[DFT-PBEsol] rhombohedral Ti3NiTe6 (space group R-3, no. 148): bulk modulus = 64 GPa
[PET-OMAD-S (machine-learned potential)] rhombohedral KTlPb2Br6 (space group R3, no. 146): bulk modulus = 19 GPa
[DFT-HSE06] hexagonal Zr3MnAl3Si2 (space group P-62m, no. 189): bulk modulus = 137 GPa
[GFN1-xTB (tight binding)] cubic ordered Ge0.875Sn0.125 (space group P-43m, no. 215): bulk modulus = 69 GPa